C<sub>6</sub>H<sub>6</sub>Br<sub>2</sub>Cl<sub>2</sub>CuN<sub>4</sub> (C2/c, #15) by r2SCAN+rVV10 → electron density-of-states effective mass 16 mₑ, effective conduction band density of states (300 K) 1.6e+21 cm⁻³, energy separation to the next conduction band of the same spin 0.00 eV, hole mass 5.6 mₑ, hole density-of-states effective mass 7.8 mₑ, effective density of states in the valence band at 300 K 5.5e+20 cm⁻³
Rb<sub>4</sub>AuO<sub>4</sub> (I4/m, #87) by r2SCAN meta-GGA → electron density-of-states effective mass 7.3 mₑ, effective conduction band density of states (300 K) 4.9e+20 cm⁻³, energy separation to the next conduction band of the same spin 2.72 eV, separation between the spin-up and spin-down conduction band minima 2.64 eV, hole mass 3.6 mₑ, hole density-of-states effective mass 6.2 mₑ
Mo2TeSe3 (P3m1) by r2SCAN+rVV10 → electron density-of-states effective mass 2.2 mₑ, effective conduction band density of states (300 K) 8.1e+19 cm⁻³, splitting between the lowest and second-lowest conduction bands 0.44 eV, hole mass 1.4 mₑ, hole density-of-states effective mass 1.4 mₑ, effective density of states in the valence band at 300 K 4.2e+19 cm⁻³
C<sub>7</sub>H<sub>8</sub>N<sub>6</sub>O<sub>2</sub>S (P-1, #2) by r2SCAN+rVV10 → electron density-of-states effective mass 7.5 mₑ, effective conduction band density of states (300 K) 5.1e+20 cm⁻³, splitting between the lowest and second-lowest conduction bands 0.08 eV, hole mass 13 mₑ, hole density-of-states effective mass 11 mₑ, effective density of states in the valence band at 300 K 8.9e+20 cm⁻³
C<sub>9</sub>H<sub>12</sub>N<sub>4</sub>O<sub>4</sub>S (P-1, #2) by r2SCAN+rVV10 → electron density-of-states effective mass 8.3 mₑ, effective conduction band density of states (300 K) 6e+20 cm⁻³, splitting between the lowest and second-lowest conduction bands 0.09 eV, hole mass 11 mₑ, hole density-of-states effective mass 12 mₑ, effective density of states in the valence band at 300 K 1e+21 cm⁻³
Ca<sub>3</sub>Cr<sub>2</sub>O<sub>7</sub> (Cmc2<sub>1</sub>, #36) by r2SCAN+U → electron density-of-states effective mass 10 mₑ, effective conduction band density of states (300 K) 8.1e+20 cm⁻³, energy separation to the next conduction band of the same spin 0.00 eV, hole mass 4.0 mₑ, hole density-of-states effective mass 8.3 mₑ, effective density of states in the valence band at 300 K 6e+20 cm⁻³
Rb3ScSb2 (Ibam) by r2SCAN+rVV10 → electron density-of-states effective mass 0.74 mₑ, effective conduction band density of states (300 K) 1.6e+19 cm⁻³, splitting between the lowest and second-lowest conduction bands 0.26 eV, hole mass 0.87 mₑ, hole density-of-states effective mass 1.5 mₑ, effective density of states in the valence band at 300 K 4.7e+19 cm⁻³
LiScTeSe (P3m1) by r2SCAN+rVV10 → electron density-of-states effective mass 3.9 mₑ, effective conduction band density of states (300 K) 2e+20 cm⁻³, splitting between the lowest and second-lowest conduction bands 0.99 eV, hole mass 0.43 mₑ, hole density-of-states effective mass 1.1 mₑ, effective density of states in the valence band at 300 K 2.9e+19 cm⁻³
BaAgInF<sub>6</sub> (P312, #149) by r2SCAN meta-GGA → electron density-of-states effective mass 0.59 mₑ, effective conduction band density of states (300 K) 1.1e+19 cm⁻³, splitting between the lowest and second-lowest conduction bands 3.65 eV, hole density-of-states effective mass 45 mₑ, effective density of states in the valence band at 300 K 7.6e+21 cm⁻³, E(VB) − E(VB−1) 0.00 eV
Fr2Cu2HfSe4 (C222) by r2SCAN+rVV10 → electron density-of-states effective mass 0.57 mₑ, effective conduction band density of states (300 K) 1.1e+19 cm⁻³, splitting between the lowest and second-lowest conduction bands 0.50 eV, hole mass 3.3 mₑ, hole density-of-states effective mass 5.6 mₑ, effective density of states in the valence band at 300 K 3.3e+20 cm⁻³
InNb3O9 (P21) by r2SCAN meta-GGA → electron density-of-states effective mass 1.3 mₑ, effective conduction band density of states (300 K) 3.5e+19 cm⁻³, splitting between the lowest and second-lowest conduction bands 0.29 eV, hole mass 5.3 mₑ, hole density-of-states effective mass 10 mₑ, effective density of states in the valence band at 300 K 8.3e+20 cm⁻³
AgMn<sub>2</sub>PaO<sub>6</sub> (R3, #146) by r2SCAN+U → electron density-of-states effective mass 4.1 mₑ, effective conduction band density of states (300 K) 2.1e+20 cm⁻³, energy separation to the next conduction band of the same spin 0.55 eV, separation between the spin-up and spin-down conduction band minima 1.17 eV, hole mass 0.87 mₑ, hole density-of-states effective mass 1.7 mₑ
orthorhombic LaGaO<sub>3</sub> by r2SCAN meta-GGA → electron density-of-states effective mass 0.48 mₑ, effective conduction band density of states (300 K) 8.3e+18 cm⁻³, splitting between the lowest and second-lowest conduction bands 0.50 eV, hole mass 2.1 mₑ, hole density-of-states effective mass 5.4 mₑ, effective density of states in the valence band at 300 K 3.1e+20 cm⁻³
RbLi3Te2 (C2/m) by r2SCAN+rVV10 → electron density-of-states effective mass 4.1 mₑ, effective conduction band density of states (300 K) 2.1e+20 cm⁻³, splitting between the lowest and second-lowest conduction bands 0.53 eV, hole mass 1.1 mₑ, hole density-of-states effective mass 3.7 mₑ, effective density of states in the valence band at 300 K 1.8e+20 cm⁻³
RbKGeSe2S (C2/m) by r2SCAN+rVV10 → electron density-of-states effective mass 0.93 mₑ, effective conduction band density of states (300 K) 2.3e+19 cm⁻³, splitting between the lowest and second-lowest conduction bands 0.90 eV, hole mass 1.7 mₑ, hole density-of-states effective mass 2.9 mₑ, effective density of states in the valence band at 300 K 1.3e+20 cm⁻³
K6MnF8 (Fm-3m) by r2SCAN+U → electron density-of-states effective mass 0.39 mₑ, effective conduction band density of states (300 K) 6.1e+18 cm⁻³, energy separation to the next conduction band of the same spin 2.67 eV, separation between the spin-up and spin-down conduction band minima 0.16 eV, hole density-of-states effective mass 24 mₑ, effective density of states in the valence band at 300 K 3e+21 cm⁻³